Calculated properties

Task: estimate the HSE result for delta-AuSn (P63/mmc) (+1% uniaxial strain along [11-20], other dimensions held).
Answer: lowest zone-center optical phonon frequency (negative if imaginary) 47.99 1/cm

Q: What does HSE give for intermetallic LaAgMg5 (P4/mmm)?
A: The formation energy is -0.1 eV atom⁻¹.

Task: estimate the BLYP result for CuF2O2Sr2 (I4/mmm) (remark: doubtful: it includes the strain energy of another functional's geometry).
Answer: formation energy -2.8 eV atom⁻¹

Q: What does r2SCAN+SOC give for FeCoS2 (P-4m2)?
A: The electronic density of states near the Fermi level (within about 0.2 eV) is 0.371 states/eV per atom.